DFT results

When Asᵢ in wurtzite beryllium monoxide (P6₃mc) (charge +3) is calculated with HSE06, the nearest-neighbor As–O distance is 1.78 angstrom, the spring constant for stretching between arsenic and the closest oxygen atom is 20.6 eV/Å², the distance from As to each of its 2nd to 3rd closest O neighbors is 1.83 angstrom, the As–O stretching force constant for the 2nd to 3rd nearest O atoms is 13.1 eV/Å², the As–O distance (4th nearest O atom) is 1.87 angstrom and the bond-stretching force constant k between As and its 4th closest O atom is 7.9 eV/Å².